- tungsten monocarbide [P-6m2], Ta in solid solution, rich limits set by the pure elements or spontaneous vacancies, ignoring other compounds: optB86b-vdW on r2SCAN geometries (remark: the same calculation in r2SCAN missed its lab check) equilibrium activation energy of diffusion by W vacancies, from its most stable site (W-rich) 10.25 eV, equilibrium activation energy of diffusion by W vacancies, from its most stable site (C-rich) 9.76 eV
- tungsten hemicarbide [P-31m], Fe in solid solution, rich limits set by the pure elements or spontaneous vacancies, ignoring other compounds: RPBE on r2SCAN geometries (remark: the same calculation in r2SCAN missed its lab check) equilibrium activation energy of diffusion by W vacancies, from its most stable site (W-rich) 3.79 eV, equilibrium activation energy of diffusion by W vacancies, from its most stable site (C-rich) 3.74 eV